Simulation summary

Calculations on CuAu-type LiBi (uniaxial ε_[100] = +2.4%, ε_⊥ = 0) with DFT-PBEsol yield a DOS within ~0.2 eV of E_F of 0.332 states/eV per atom and an avg. Fermi velocity v_F of 13.30 10⁵ m/s.
Calculations on LiCa₂Al (Fm3̄m) with DFT-r2SCAN yield a DOS within ~0.2 eV of E_F of 0.550 states/eV per atom and an avg. Fermi velocity v_F of 3.709 10⁵ m/s.
With rSCAN, we obtain for BiRuO₃ (R3c) a DOS within ~0.2 eV of E_F of 0.573 states/eV per atom.
With DFT-PBE, we obtain for HfTi₂NiSi₄ (Pm) (-3% (010) biaxial strain) a DOS within ~0.2 eV of E_F of 0.506 states/eV per atom.
Calculations on Nb₂Al₂CN₃ (Cmmm) with DFT-r2SCAN yield a DOS within ~0.2 eV of E_F of 0.242 states/eV per atom.
Calculations on CuAl (P-6m2) (-2.25% uniaxial strain along [0001]) with DFT-PBE yield a DOS within ~0.2 eV of E_F of 0.252 states/eV per atom, an avg. Fermi velocity v_F of 8.537 10⁵ m/s, a strain energy of 4.612 meV per atom and a uniaxial tensile stress (negative in compression) of -4.774 GPa.
Calculations on CoCuSi₂ (Pmc2₁) (+1.5% (001) biaxial strain) with DFT-PBE yield a DOS within ~0.2 eV of E_F of 0.317 states/eV per atom.
Calculations on ZrRuBi (P6̄2m) (at 8 GPa) with DFT-PBE yield a DOS within ~0.2 eV of E_F of 0.648 states/eV per atom.